We ran DFT-PBEsol on a neutral Al vacancy (site 5 of 5) in Ga2Al5P5As2 in Cm (28-atom cell, from the pure elements) and found that its formation energy is 4.59 eV. We ran DFT-r2SCAN on cubic SrSnO3 in Pm-3m and found that its bulk modulus is 166 GPa. When a neutral Au vacancy in La3Au2Cu4 in C2/m (27-atom cell) is calculated with DFT-HSE06, the density of states within about 0.4 eV of the Fermi level is 0.582 states/eV per atom. When a hafnium-for-tantalum substitution (Hf_Ta) (next to 4 Ir and 4 Mo) in Ta₄Mo₃Ir in Pmmm (x_Hf = 25%) is calculated with rVV10 (remark: doubtful: the average over energy may be far from the value at the Fermi level itself, and can even change the other way), the density of states within about 0.4 eV of the Fermi level is 0.625 states/eV per atom. When a neutral zirconium vacancy defect (v_Zr) in In₂MnZr₂S₆ in C2/m (calculated in a cell of 33 atoms) is calculated with DFT-HSE06 (remark: not the ground state), the calculated widest gap near the Fermi level is 0.471 eV, the calculated gap between filled and empty levels is 0.317 eV, the net spin moment of the cell is 11 μB and the largest spin moment on one atom is 4.479 μB. When an aluminum-for-zinc substitution (Al_Zn) (site 3 of 3) in ScZn₃InO₆ in R3m (1 of 9 replaced) is calculated with SevenNet-l3i5 (machine-learned potential), the substitution energy is -2.89 eV. When a (100) film of BaRhPdSb2 (about 9 Å thick (on the ordered crystal's own axes)) is calculated with DFT (LDA), the work function is 4.07 eV. We ran HSE12s on CaZnAs (010) in C2/m (4.2 Å thick) and found that its calculated band gap is 0.66 eV. We ran DFT-HSE06 on CdHg₂Zn₂Te₅ (100) in C2 (15.0 Å thick) and found that its calculated band gap is 1.67 eV. We ran DFT (LDA) on CdHg₂STe₂ in Imm2 (remark: doubtful: it includes the strain energy of another functional's geometry) and found that its formation energy is -0.24 eV per atom. We ran MACE-MPA-0 (machine-learned potential) on Ba₂SrAg₃O₆ in C2/m and found that its shear modulus (Hill average) is 39.55 GPa, its Young's modulus (Hill average) is 100.4 GPa, its highest zone-centre vibration of the computed cell is 434.4 cm⁻¹, its energy of mixing from SrAgO2 and BaAgO2 in the P4/mmm structure is 6.747 meV/atom, its Poisson's ratio (Hill average) is 0.270 and its longitudinal speed of sound in a polycrystal is 4.418 km/s. We ran DFT-r2SCAN on an iodine-for-selenium substitution (I_Se) in AgAl₃As₂Se₂ in P-4m2 (x_I = 12.5%) and found that its lattice constant a is 4.036 Å, its lattice constant c is 11.94 Å, its mean distance from the doped site to its 4 nearest neighbours is 2.941 Å and its change in volume per atom is 2.164 %. When a phosphorus-for-tellurium substitution (P_Te) in Mg₂Cd₂S₃Te in P3m1 (1 of 4 replaced) is calculated with BEEF-vdW, the substitution energy is 0.86 eV. When the (001) surface of Al2VO5 in Cmcm (4.8 Å film) is calculated with N12, the density of states within about 0.2 eV of the Fermi level is 0.519 states/eV per atom, the spin polarisation near the Fermi level is 100 % and the largest spin moment on one atom is 0.893 μB. We ran DFT-PBEsol on SrCa₂Zn₂Ga₇ in R-3m and found that its formation energy is -0.39 eV per atom. When a (10-11)-oriented slab of Sr₄In₂Ga (slab thickness of about 14 Å, surface indexed in the ordered cell) is calculated with BEEF-vdW, the work function is 3.04 eV. When Zr₆CO₂ in P-31m is calculated with vdW-DF2, the volume is 17.4 Å³ per atom. We ran HSE03 on the (100) surface of TaGa2Al in I4/mmm (7.6 Å film) (remark: doubtful: it includes the strain energy of another functional's geometry) and found that its surface energy is 1.78 J/m². We ran DFT-HSE06 on a cadmium-for-vanadium substitution (Cd_V) in V₂SiO₅ in I4₁/amd (1 of 8 replaced) and found that its calculated widest gap near the Fermi level is 1.351 eV, its calculated gap between filled and empty levels is 1.351 eV, its net spin moment of the cell is 13 μB and its largest spin moment on one atom is 1.725 μB. We ran DFT-r2SCAN on the (11-20) surface of Al5P2AsSb2 in R3m (6.1 Å film) and found that its electron affinity is 4.95 eV. When Ru₄Pt (10-10) in P6₃/mmc (9.4 Å thick) is calculated with DFT (LDA), the work function is 5.10 eV. We ran r²SCAN+SOC on a tantalum-for-titanium substitution (Ta_Ti) in TiMo₄ in R-3m (1 of 7 replaced) (remark: doubtful: it includes the strain energy of another functional's geometry) and found that its substitution energy is 0.09 eV. When Mg₃Pd (11-20) in P6₃/mmc (6.9 Å thick) is calculated with DFT (LDA), the density of states within about 0.2 eV of the Fermi level is 0.491 states/eV per atom. When TiRuFeAl (110) in F-43m (4.2 Å thick) is calculated with DFT-PBEsol, the surface energy is 2.50 J/m². When a 2D form of CaS₂C₂O₆F₆ in R-3 (1-layer) is calculated with rVV10, the cleavage energy is 0.13 J/m². We ran DFT (LDA) on Sc₂Zn₃Al in P6₃/mmc and found that its density of states within about 0.4 eV of the Fermi level is 0.800 states/eV per atom. We ran PBEsol+D3(BJ) on a neutral calcium vacancy defect (v_Ca) in calcium nitride bromide in R-3m (calculated in a cell of 28 atoms) and found that its net spin moment of the cell is 2 μB and its largest spin moment on one atom is 0.479 μB. When an arsenic-for-silicon substitution (As_Si) in La₂Ni₂GeSi in P4mm (1 of 4 replaced) is calculated with HISS, the density of states within about 0.4 eV of the Fermi level is 0.401 states/eV per atom. We ran HSE06+D3(BJ) on a 2D form of VSnPtSe₆ in Cm (1-layer) (remark: doubtful) and found that its ionization energy is 5.76 eV. We ran DFT-r2SCAN on platinum (0001) in P6₃/mmc (11.5 Å thick) and found that its work function is 5.86 eV. In the lab, Pt (Fm-3m) shows a work function of 5.4 eV. When a phosphorus-for-sulfur substitution (P_S) (site 3 of 3) in Ba₂HgS₃ in Pnma (x_P = 4.17%) is calculated with DFT-PBEsol, the net spin moment of the cell is 1 μB and the largest spin moment on one atom is 0.389 μB. We ran DFT-PBEsol on a bromine-for-sulfur substitution (Br_S) in Zr₃S in Cmcm (1 of 6 replaced) and found that its density of states within about 0.4 eV of the Fermi level is 0.732 states/eV per atom.